Simulation summary

At the harmonic transition-state theory on RPBE//rev-vdW-DF2 level, H2O* dissociating to OH* + H* on Rh(111) at 2.5 Me-amd/nm² (1.57 nm² cell, Me-amd: N,N'-dimethylacetamidinate) shows a log10 kf(200 °C) in s⁻¹ of -0.9, a log10 kf(300 °C) in s⁻¹ of 1.1, a log10 kf(400 °C) in s⁻¹ of 2.6 and a log10 of the reverse reaction rate per site in s⁻¹ at unit coverages and 300 °C of 5.5.